Simulation summary

RPBE on rescaled r2SCAN geometries predicts that a pair of substitutional Si and Ti atoms on the Cu sublattice of Cu (space group Fm-3m, #225) (cell with 108 lattice sites, actual separation 3.57 Å, nominal site separation 3.57 Å, 4 mutual host neighbours) (remark: the same calculation in r2SCAN missed its lab check on indium's pairs in Cu and Ag) has a pair binding energy (positive when binding is favorable) of 0.000 eV.